amorphous SiO₂ with 4.1 Si-CH₃ groups/nm², RuO4 adsorbed, 1.45 nm² cell; r2SCAN+rVV10 (remark: a lower, reacted state exists; one patch of a glass that a learned potential made; the slab may have a lower form); shortest ruthenium–oxygen distance, from the molecule to the surface 3.34 Å; Q_Bader(adsorbate) -0.04 e